Simulation summary

Calculations on a Cl atom (bonded to 3 Ru of the surface) of reacted SiMe3Cl (split into C3H9Si (on O) and Cl (on Ru)) on Ru(0001), with a quarter layer of O in hcp hollows (2×2) (coverage 0.99 per nm²) with r2SCAN on r2SCAN+rVV10 geometries (remark: other products may be lower) yield a Cl Bader charge (ground state) of -0.48 e, a QTAIM charge of Cl in the presence of the core hole, including the hole's charge of -0.03 e and an adsorbate Bader electron gain in the core-hole state (overstates charge transfer) of 0.56.